Simulation summary

Within LDA, tetragonal intermetallic Hf₂MoPt (P4/mmm, No. 123) is found to have a density of states N(E) averaged over approximately E_F ± 0.2 eV of 0.662 states/eV per atom and a Fermi velocity averaged over the Fermi surface of 4.080 10⁵ m/s. orthorhombic BaLaGe₂ (barium lanthanum germanide) (Cmcm, No. 63) was studied in WC, where its density of states N(E) averaged over approximately E_F ± 0.2 eV equals 0.673 states/eV per atom. tetragonal Co₄PdSi₅ (cobalt palladium silicide) (P4/m, No. 83) was studied in SOGGA, where its density of states N(E) averaged over approximately E_F ± 0.2 eV equals 0.596 states/eV per atom, its spin polarization near the Fermi level equals -0.78 % and its highest spin magnetic moment among all atomic sites equals 0.240 Bohr magnetons. hexagonal chromium(II) sulfide (P6₃/mmc, No. 194) was studied in PBEsol+SOC, where its density of states N(E) averaged over approximately E_F ± 0.2 eV equals 0.709 states/eV per atom, its highest spin magnetic moment among all atomic sites equals 2.325 Bohr magnetons and its maximum absolute m_orb over all atomic sites equals 0.018 Bohr magnetons. Experimentally, CrS (monoclinic, C2/c) has an ordered moment of 3.4 μB (for Cr, neutron diffraction). Within HSE06, trigonal intermetallic Hf₂FeCu₃Al₂ (P3m1, No. 156) is found to have a density of states N(E) averaged over approximately E_F ± 0.2 eV of 0.603 states/eV per atom. CaAuGa6 (P4/mmm) (at 5 GPa) was studied in vdW-DF, where its density of states N(E) averaged over approximately E_F ± 0.2 eV equals 0.237 states/eV per atom. Within MS1, rock-salt HgO (Fm-3m) (at 4 GPa) is found to have a density of states N(E) averaged over approximately E_F ± 0.2 eV of 0.379 states/eV per atom and a Fermi velocity averaged over the Fermi surface of 3.217 10⁵ m/s. Within HSE06, SnTe (P63/mmc) is found to have a density of states N(E) averaged over approximately E_F ± 0.2 eV of 0.109 states/eV per atom. Within r²SCAN, trigonal Al₃InN₂P₂ (P3m1, No. 156) is found to have a density of states N(E) averaged over approximately E_F ± 0.2 eV of 0.076 states/eV per atom. Within rev-vdW-DF2, monoclinic HgSbAs (C2/m, No. 12) is found to have a density of states N(E) averaged over approximately E_F ± 0.2 eV of 0.342 states/eV per atom and a relative energy E_rel (reference: R3m structure) of 44.97 meV per atom. monoclinic intermetallic CoNi₄Cu₂ (C2/m, No. 12) was studied in WC, where its density of states N(E) averaged over approximately E_F ± 0.2 eV equals 1.191 states/eV per atom, its spin polarization near the Fermi level equals -69.07 % and its highest spin magnetic moment among all atomic sites equals 1.717 Bohr magnetons. Within WC, Cu2SiTe3 (Imm2) (at 2 GPa) is found to have a density of states N(E) averaged over approximately E_F ± 0.2 eV of 0.133 states/eV per atom. cubic intermetallic CrRu₃ (Pm3̄m, No. 221) was studied in BLYP, where its density of states N(E) averaged over approximately E_F ± 0.2 eV equals 1.117 states/eV per atom and its Fermi velocity averaged over the Fermi surface equals 4.333 10⁵ m/s. Within r²SCAN, trigonal intermetallic CoNi₃Pd₂ (P3m1, No. 156) (fixed CoNi₃Cu₂ cell) is found to have a density of states N(E) averaged over approximately E_F ± 0.2 eV of 1.000 states/eV per atom, a spin polarization near the Fermi level of -67.01 % and a highest spin magnetic moment among all atomic sites of 1.864 Bohr magnetons. Within PBEsol, Fe4GaAlN2 (P-6m2) is found to have a density of states N(E) averaged over approximately E_F ± 0.2 eV of 0.873 states/eV per atom, a spin polarization near the Fermi level of -33.05 % and a highest spin magnetic moment among all atomic sites of 0.184 Bohr magnetons. Within WC+SOC, β-CuPd is found to have a density of states N(E) averaged over approximately E_F ± 0.2 eV of 0.965 states/eV per atom and a Fermi velocity averaged over the Fermi surface of 3.050 10⁵ m/s. Within PBEsol, tetragonal LaAgC (lanthanum silver carbide) (P4/nmm, No. 129) is found to have a density of states N(E) averaged over approximately E_F ± 0.2 eV of 0.462 states/eV per atom. Ti3Nb2Ru3 (Cmmm) (+4.5% shear strain between [010] and [100]) was studied in vdW-DF-cx, where its density of states N(E) averaged over approximately E_F ± 0.2 eV equals 0.728 states/eV per atom. trigonal platinum disulfide (P3̄m1, No. 164) (fixed NiS₂ cell) was studied in vdW-DF-cx, where its density of states N(E) averaged over approximately E_F ± 0.2 eV equals 0.164 states/eV per atom, its Fermi velocity averaged over the Fermi surface equals 5.020 10⁵ m/s, its arithmetic mean of the Voigt and Reuss shear moduli equals 75.84 GPa, its VRH Young's modulus equals 190.1 GPa, its single-crystal elastic constant C11 equals 311.8 GPa and its single-crystal elastic constant C12 equals 112.0 GPa. Within PBEsol, rhombohedral intermetallic Ru₃Ir₂Ni₂ (R3̄m, No. 166) is found to have a density of states N(E) averaged over approximately E_F ± 0.2 eV of 1.259 states/eV per atom, an arithmetic mean of the Voigt and Reuss shear moduli of 178.8 GPa, a VRH Young's modulus of 451.7 GPa, a single-crystal elastic constant C11 of 613.1 GPa, a single-crystal elastic constant C12 of 205.1 GPa and a single-crystal elastic constant C13 of 158.8 GPa. tetragonal TiNi₆Si (titanium nickel silicide) (P4/mmm, No. 123) was studied in r²SCAN, where its density of states N(E) averaged over approximately E_F ± 0.2 eV equals 0.426 states/eV per atom, its arithmetic mean of the Voigt and Reuss shear moduli equals 107.8 GPa, its VRH Young's modulus equals 278.9 GPa, its single-crystal elastic constant C11 equals 322.8 GPa, its single-crystal elastic constant C12 equals 170.3 GPa and its single-crystal elastic constant C13 equals 184.1 GPa. Within r²SCAN, rhombohedral intermetallic TiNb₂Ru₄Al (R3̄m, No. 166) (under biaxial strain of -1% in the (0001) plane) is found to have a density of states N(E) averaged over approximately E_F ± 0.2 eV of 0.327 states/eV per atom, a total energy per atom referenced to zero strain of 3.770 meV per atom and a mean biaxial stress (tension positive) of -4.261 GPa. AgCl4 (C2/m) was studied in LAK (remark: doubtful), where its density of states N(E) averaged over approximately E_F ± 0.2 eV equals 0.609 states/eV per atom. Within HSE06, monoclinic intermetallic Y₃Hg₄Al₂ (C2/m, No. 12) is found to have a density of states N(E) averaged over approximately E_F ± 0.2 eV of 0.424 states/eV per atom. tetragonal intermetallic Ba₂In₅Al₃ (P4̄m2, No. 115) (+1.5% (001) biaxial strain, out-of-plane dimension fixed) was studied in MGGAC (remark: doubtful), where its density of states N(E) averaged over approximately E_F ± 0.2 eV equals 0.257 states/eV per atom. Within r²SCAN, tetragonal Sr₂Pd₄As₃ (strontium palladium arsenide) (I4̄m2, No. 119) (4 GPa) is found to have a density of states N(E) averaged over approximately E_F ± 0.2 eV of 0.405 states/eV per atom. Within HSE06, orthorhombic intermetallic Ni₂Ru₇ (Immm, No. 71) is found to have a density of states N(E) averaged over approximately E_F ± 0.2 eV of 0.835 states/eV per atom. rhombohedral intermetallic Fe₃Co₂Al₃ (R3m, No. 160) (6 GPa) was studied in PBEsol, where its density of states N(E) averaged over approximately E_F ± 0.2 eV equals 0.654 states/eV per atom, its spin polarization near the Fermi level equals 38.05 % and its highest spin magnetic moment among all atomic sites equals 2.348 Bohr magnetons. AgSbTe2 (Amm2) was studied in r²SCAN, where its density of states N(E) averaged over approximately E_F ± 0.2 eV equals 0.363 states/eV per atom, its Fermi velocity averaged over the Fermi surface equals 6.161 10⁵ m/s and its relative energy E_rel (reference: Cmmm structure) equals -0.69 meV per atom. eta-Sn₄Au (Ccce, No. 68) ([010] axis strained uniaxially by +3%) was studied in r2SCAN+D3(BJ), where its density of states N(E) averaged over approximately E_F ± 0.2 eV equals 0.422 states/eV per atom. orthorhombic intermetallic Ta₂Pt₃ (Immm, No. 71) was studied in LAK, where its density of states N(E) averaged over approximately E_F ± 0.2 eV equals 0.489 states/eV per atom. NpMn2 (Fd-3m) was studied in PBEsol (remark: doubtful: the run may have ended in a false, metastable or unconverged electronic or spin state), where its density of states N(E) averaged over approximately E_F ± 0.2 eV equals 2.476 states/eV per atom, its spin polarization near the Fermi level equals -2.56 % and its highest spin magnetic moment among all atomic sites equals 0.815 Bohr magnetons. Experiment gives NpMn2 (Laves phase, Fd-3m) an ordered moment of 0.3 μB (polycrystal, for Np, 5 K, approximate, in applied field, neutron diffraction).